According to r2SCAN+rVV10, a free-standing (011) film of 8 cation layers cut from polar orthorhombic (Pca21) HfO2 (polar axis c, with 3 H2O taken up on each face per 37 Å² cell) (remark: not checked against measurements) has an average bond length of 3-fold coordinated O at the negative polar surface of 2.06 Å, an average partial charge (Bader) of O with cation coordination number 3 at the negative polar surface of -1.28 e, a mean M–(μ_1-OH) distance on the P− side of 2.05 Å, an average Bader charge q<sub>B</sub> of OH attached to 1 cation on the negatively polarised face of -0.66 e, an average M–(μ_2-OH) bond length at the P− surface of 2.15 Å and an average net Bader charge of 2-fold cation-coordinated OH at the negative polar surface of -0.70 e.
At the r2SCAN-D4//ωB97X-D3(BJ) level, the gas-phase dissociative ionization e⁻ + C2H3F → C2H3⁺ + F + 2 e⁻ (parent molecule: fluoroethylene) shows a 0 K thermochemical threshold energy of 13.94 eV.
According to HSE06 on r2SCAN geometries, a Ga atom (bonded to 4 O at 1.82 to 1.89 Å) in amorphous In-Ga-Zn oxide (In:Ga:Zn = 2:2:1) (defect-free, quenched sample 5) (remark: such values missed their lab check; a learned potential made the glass) has a C_Q (e²qQ/h) of ⁷¹Ga of 15.8 MHz.
At the HSE06 level, a Ga dangling bond (backed by three As) near the interface of HfO2 on GaAs(110) (0.9 Å into the GaAs from interface 1, the upper (110) face of GaAs against HfO2) (remark: one site in one model; this method failed its lab check on Si and SiC) shows a Franck–Condon (vertical) charge transition level, 0 → -1, above the GaAs valence band edge of 1.64 eV, a Franck-Condon shift in the final state of the 0 → -1 charge transition of 0.56 eV, a Franck–Condon (vertical) charge transition level, -1 → 0, above the GaAs valence band edge of 0.41 eV, a Franck-Condon shift in the final state of the -1 → 0 charge transition of 0.67 eV and a configuration coordinate displacement ΔQ for the 0/-1 transition of 5.4 amu^½ Å.